When a substitutional Zn impurity at the Hf site in zircon-type hafnium silicate (spin magnetic moments of 1 and 0 μB in charge states +1 and 0, respectively) is calculated with HSE06 hybrid DFT (remark: the same atoms are lower as another defect; such values missed their lab check), the ħω_eff, charge state q = +1, along the +1/0 configuration coordinate is 26 meV, the reorganization energy in charge state 0, from the optimized geometry of charge state +1 is 1.43 eV, the S (q = 0, from the q = +1 geometry) is 39, the ħω_eff, charge state q = 0, along the +1/0 configuration coordinate is 31 meV and the emission FWHM at 0 K for electron capture in charge state +1 is 0.59 eV.
When a substitutional Se impurity at the As site next to a vacancy on the Ga sublattice in GaAs (gallium arsenide) (charge -1, spin 1/2, about Cs symmetry, nucleus: Se with 3 Ga at 2.48 Å, part of the defect, 3.8 Å from the atom with the most spin) is calculated with PBEsol on HSE06 geometries (remark: probably depends on the cell's size), the net spin within the atom's Voronoi cell is 0.007 electrons.
When an O atom (bonded to 3 In; 2.76 Å from the defect) at an O vacancy with one H 2.6 Å away (charge -1; as H on metal; the missing O was bonded to 3 In; the metals nearest to the vacant site are In at 1.6 Å, In at 2.2 Å, In at 2.5 Å, In at 2.8 Å and Ga at 3.0 Å) in In-Ga-O in the amorphous phase (In:Ga at. ratio 3:1) is calculated with LAK on r²SCAN geometries (remark: such values missed their lab check; a learned potential made the glass; it may ionize in a larger cell; metals trap two of the electrons, and in HSE06 such forms are almost never as stable as charge +1), the electric quadrupole coupling constant C_Q of the O-17 nucleus is 4.90 MHz.
When substitutional Os on the Mo site at the 1/2⟨111⟩ 71° mixed dislocation in Mo (molybdenum) (space group Im-3m) (b = 1/2⟨111⟩, line direction ⟨111⟩, slip plane (110), defect spacing of 8.1 Å along the line) is calculated with GGA-PBEsol, the distance between Os and its closest neighboring atom in the bulk is 2.71 angstrom and the net charge on the osmium atom from Löwdin population analysis, in the bulk is 0.21 e.
We ran rev-vdW-DF2 on an ordered monolayer of the phosphonic acid C11H26NO3P (R-PO(OH)2 → RPO3H* + H*, R = 11-aminoundecyl, H* on a surface anion) on bare monoclinic WO3(001) (3.69 molecules per nm², 2 per cell) (remark: not checked against measurements; protons moved, so the layer isn't quite the equation's product) and found that its SAM formation energy per molecule vs the unfunctionalized surface and gas-phase precursor (negative if exothermic) is -2.80 eV and its area-normalised energy of reaction between the uncoated substrate and the vapour (negative when exothermic) is -10.3 eV/nm².
When an In atom (bonded to 5 O at 2.06 to 2.18 Å) in In-Ga-O in the amorphous phase (In:Ga at. ratio 1:1) (no defects, quench #6) is calculated with r2SCAN meta-GGA (remark: such values missed their lab check, which had only other elements; a learned potential made the glass), the C_Q (e²qQ/h) of ¹¹⁵In is 422 MHz and the asymmetry η$_Q$ of the quadrupole coupling tensor is 0.16.
When the gas-phase abstraction Cu(P(CH3)3)(acac) + OH → Cu(CH3C(O)CHC(CH2)O)(P(CH3)3) + H2O (acac: acetylacetonate) is calculated with PBE0-D3(BJ)//ωB97X-D3(BJ) (remark: the same calculation in ωB97M-V missed its lab check on transition metals' reaction enthalpies), the enthalpy of reaction at 298 K is -98.1 kJ mol⁻¹.
When SiHCl$_3$(ads) → SiHCl$_2$(ads) + Cl(ads) on Si-terminated NiSi$_2$(111), CO-precovered at 7.8 nm⁻² (1.15 nm² of surface per periodic cell) is calculated with rev-vdW-DF2 (remark: this method missed its lab check on clean surfaces' barriers; the surface itself rearranges; the layer rearranges into a lower form than its reference; the layer has a lower arrangement that the search missed; counts from the reactant's rearranged layer; the top may be too high, as its layer is in a higher form than the reactant's; the layer is metastable; the barrier may be too low, as DFT didn't follow the whole path), the reaction barrier measured from the adsorbed reactant is 2.17 eV.
When one additional Br atom incorporated in an amorphous TiSi matrix (mean of per-cell values, equilibrium occupation probability of 0.5 for the minimum-energy site, ideal gaseous Br$_2$) is calculated with RPBE on rescaled r²SCAN geometries (remark: not checked against measurements; a site's energy may be too low, if the glass itself settled; a most stable site has a host atom moved to another place, and a lower one may have been missed; a learned potential made the glass), the decimal logarithm of the gas-phase pressure in bar at 25 °C is 37.2, the decimal logarithm of the gas-phase pressure in bar at 100 °C is 31.7 and the decimal logarithm of the gas-phase pressure in bar at 400 °C is 21.7.
We ran G0W0@ωB97X-D3(BJ)//ωB97X-D3(BJ) on gaseous Pt(OH)2 (name: dihydroxoplatinum) (remark: not checked against measurements; a ground state's spin is unsure) and found that its ionisation energy of occupied level 7, counted from the highest, degenerate levels grouped is 11.4 eV, its ionisation energy of occupied level 8, counted from the highest, degenerate levels grouped is 11.8 eV, its ionisation energy of occupied level 9, counted from the highest, degenerate levels grouped is 12.5 eV, its ionisation energy of occupied level 10, counted from the highest, degenerate levels grouped is 12.8 eV, its ionisation energy of occupied level 11, counted from the highest, degenerate levels grouped is 13.6 eV and its ionisation energy of occupied level 12, counted from the highest, degenerate levels grouped is 14.5 eV.
When a neutral O atom on P's site in H-covered 2×2 InP(001) surface (1.39 nm² periodic cell with one H atom on every dimer) is calculated with r²SCAN+rVV10 (remark: this method missed its lab check; a structure isn't fully relaxed), the segregation energy from the ninth atomic layer to the top atomic layer (a threefold site next to one anion) (negative if favourable) is -0.41 eV.
When the oxidation in water of the germanium–hydrogen bond of GeH(GeH$_3$)$_2$-H, a cluster representing germanium, by Cl$_2$ (etchant conc. 1 M, single-step oxidation, 3 added explicit H₂O) is calculated with ωB97M-V/SMD//B3LYP-D4 (remark: this method missed its lab check; no saddle was found, so a constrained structure stands in for it), the Gibbs energy of the transition state relative to the separated reactants (Ge-Cl forms, H-O forms, Ge-H breaks, Cl-Cl breaks and H transfer, 25 °C) is 23.7 kJ/mol.